Task: estimate the PBEsol result for ZrMo2AlN4 (P3m1) (on the lattice of WMo2AlN4).
Answer: calculated bandgap 0.00 eV